Simulation summary

Task: estimate the optB88-vdW//r2SCAN+rVV10 result for the reaction O-H* + HfCp(OMe)3 → O-Hf(C5H5)(OMe)2* + MeOH (HfCp(OMe)3 = (cyclopentadienyl)trimethoxohafnium) at a full inhibitor layer of butanethiol (bound by BuSH + OH* → C4H9S* + H2O; 3.3 per nm²), less one molecule per cell, on OH-terminated amorphous HfO2 (6.7 OH nm⁻²) (1.19 nm² cell) (remark: not checked against measurements; one patch of a glass that a learned potential made).
Answer: transition-state energy (relative to the separated reactants) -1.00 eV, activation barrier (from the adsorbed state) 0.62 eV, shift of the transition-state energy by the inhibitor (inhibited less uninhibited surface, each at its best site) 0.86 eV, reaction energy (from the separated reactants to the adsorbed products) -1.34 eV and reaction energy (from the separated reactants to the separated products) -0.78 eV